Simulation summary

Compound, Symmetry, System, Theory, Remark, Result, experiment
Ag3 As12 K1 Si6 Sn4, R3m, temperature: 300, "Boltzmann equation in PET-MAD, on a structure that the potential relaxed and DFT didn't", -, share of the lattice thermal conductivity that is tunnelling between modes at 300 K by the Boltzmann equation in a learned potential 11.16 %; share of the heat-carrying phonons' scattering that is by four-phonon collisions at 300 K by the Boltzmann equation in a learned potential 5.6 %; free path beyond which half of the heat is carried at 300 K by the Boltzmann equation in a learned potential 41.6 nm; lattice thermal conductivity along a at 300 K by the Boltzmann equation in a learned potential 1.51 W/(m K); lattice thermal conductivity along b at 300 K by the Boltzmann equation in a learned potential 1.51 W/(m K); lattice thermal conductivity along c at 300 K by the Boltzmann equation in a learned potential 1.45 W/(m K), -
ordered LiGa1.5Al0.5AsTe2, Cm, -, r2SCAN, -, density 4.63 g/cm³; energy above competing phases 37 meV/atom; cohesive energy 3.15 eV/atom, -
Mg15Ti2O14NF4, Pm, -, r2SCAN, -, bulk modulus 136 GPa, -
Ga12 Ni1 O19, C2/m, -, HSE06, -, theoretical least direct gap 3.01 eV; theoretical band gap with spin-orbit coupling 3.00 eV, -
Lu1 O4 Y1, Cm, -, r2SCAN, -, density 7.26 g/cm³; energy above competing phases 17 meV/atom; cohesive energy 6.51 eV/atom, -
Sc2GaAl, Amm2, -, r2SCAN, -, formation energy -0.55 eV per atom, -
ordered Hf0.5Zr0.5O2, P-4m2, -, r²SCAN+rVV10, -, shear modulus 74 GPa; Young's modulus 198 GPa, -
Ge2 Li1 N4 Zn1, I-4, -, r²SCAN+rVV10, -, largest atomic moment 0.19 μB; magnetisation 0.13 T; size of the spin polarisation at Fermi level 97 %; lead of parallel spins over the best other order 6 meV per magnetic atom, -
O9 Sr3 V2 W1, P4/mmm, -, r2SCAN, -, mean absorption of a small sphere in water from 700 to 1350 nm 30.3 μm² per μm³; mean absorption of a small sphere in water from 400 to 700 nm 8.7 μm² per μm³, -
Al2Si2O7, P21/c, -, HSE06, -, formation energy -2.99 eV per atom, Al2Si2O7 (phase not stated): formation enthalpy -767.5 kcal/mol (298 K)
Cl9 Er2 Rb3, P-3m1, -, HSE06, 4f levels left out, theoretical band gap 5.97 eV, -
Bi3 Ir1 O7, Cmcm, -, "r²SCAN, with independent particles", -, film's extinction coefficient k at 365 nm 0.76; film's refractive index n at 365 nm 2.55, -
Ag2 Al4 Ga3 Se12 Tl1, P2_1, -, r2SCAN, -, bulk modulus 31 GPa, -
H2 Mg1, P-3m1, temperature: 300, r²SCAN+rVV10, -, lattice thermal conductivity in r2SCAN with dispersion forces at 300 K in the best direction 36.8 W/(m K); mean lattice thermal conductivity with one isotope of each element at 300 K by the Boltzmann equation in r2SCAN 27.24 W/(m K); share of the heat-carrying phonons' scattering that is by four-phonon collisions at 300 K by the Boltzmann equation in r2SCAN 8.0 %; free path beyond which half of the heat is carried at 300 K by the Boltzmann equation in r2SCAN 37.8 nm; lattice thermal conductivity along a at 300 K by the Boltzmann equation in r2SCAN 36.78 W/(m K); lattice thermal conductivity along b at 300 K by the Boltzmann equation in r2SCAN 36.78 W/(m K), -
Na1 O6 Sc1 Ti2, R3, -, PBE0, -, "electronic permittivity 3.59; lowest optical vibration at Γ 112 cm⁻¹; highest vibration at Γ, with the longitudinal shift 779 cm⁻¹", -
Au3 Bi2 Ni2 Sc5 Sn3, Imm2, -, HSE06, -, formation energy -0.78 eV per atom, -